LaN2Th (P6_3/mmc, #194), (10-12)-oriented surface | r²SCAN | γ_surf 1.09 J m-2
NbSSi (Immm, #71), (103)-oriented surface | PBE | γ_surf 1.09 J m-2
Ru2Si2Th (I4/mmm, #139), (103)-oriented surface | r2SCAN+rVV10 | γ_surf 2.13 J m-2
CaPd2Sc (Fm-3m, #225), (331)-oriented surface | PBE | γ_surf 0.89 J m-2